DFT results

At the optB88-vdW level, the Cu-Cd compound CuCd (space group Pm-3m, No. 221) (remark: without LO-TO splitting) shows a highest phonon wavenumber at q = 0 (without LO–TO splitting) of 163 cm-1. According to GGA-PBEsol, a sheet of ZrSSe (remark: without LO-TO splitting) has a highest phonon wavenumber at q = 0 (without LO–TO splitting) of 320 cm-1. According to PET-OMat-S (machine-learned potential), the Pt-In-Al compound PtInAl (space group F-43m, No. 216) (under biaxial strain of +3.6% in the (001) plane, other dimensions fixed) (remark: without LO-TO splitting) has a highest phonon wavenumber at q = 0 (without LO–TO splitting) of 182 cm-1. At the PET-OMAD-S (machine-learned potential) level, β-LiAl (remark: without LO-TO splitting) shows a highest phonon wavenumber at q = 0 (without LO–TO splitting) of 359 cm-1. At the LCBOP (force field) level, lonsdaleite (C) (biaxially strained by -1% in the (0001) plane) (remark: without LO-TO splitting) shows a highest phonon wavenumber at q = 0 (without LO–TO splitting) of 1320 cm-1. In experiments on unstrained C (diamond, Fd-3m), the highest zone-centre phonon is 1332 cm⁻¹ (single crystal, T2g, Raman). According to MACE-MPA-0 (machine-learned potential), a sheet of tin selenide SnSe (biaxial strain ε<sub>∥</sub> = +1.5%) (remark: without LO-TO splitting) has a highest phonon wavenumber at q = 0 (without LO–TO splitting) of 188 cm-1. At the PET-OMAD-S (machine-learned potential) level, B2 ZrRu (space group Pm-3m) (+2.4% biaxial strain in the (001) plane, other dimensions held) (remark: without LO-TO splitting) shows a highest phonon wavenumber at q = 0 (without LO–TO splitting) of 160 cm-1. At the GGA-PBEsol level, Ag3Cl2Br (space group I4/mmm) (remark: without LO-TO splitting) shows a highest phonon wavenumber at q = 0 (without LO–TO splitting) of 182 cm-1. According to MACE-MPA-0 (machine-learned potential), Ca2TiSnO6 (space group Fm-3m) (remark: without LO-TO splitting) has a highest phonon wavenumber at q = 0 (without LO–TO splitting) of 834 cm-1. At the PET-MAD-S 1.6 (machine-learned potential) level, the indium gallium aluminum antimonide InGa<sub>3</sub>Al<sub>2</sub>Sb<sub>6</sub> (space group Cm, No. 8) (remark: without LO-TO splitting) shows a highest phonon wavenumber at q = 0 (without LO–TO splitting) of 318 cm-1. According to MACE-MPA-0 (machine-learned potential), the barium strontium ruthenium oxide BaSrRu<sub>2</sub>O<sub>6</sub> (space group Amm2, No. 38) (remark: without LO-TO splitting) has a highest phonon wavenumber at q = 0 (without LO–TO splitting) of 526 cm-1. According to GGA-PBE, the lanthanum boride LaB<sub>2</sub> (space group P6/mmm, No. 191) (biaxially strained by +3% in the (11-20) plane) (remark: without LO-TO splitting) has a highest phonon wavenumber at q = 0 (without LO–TO splitting) of 727 cm-1.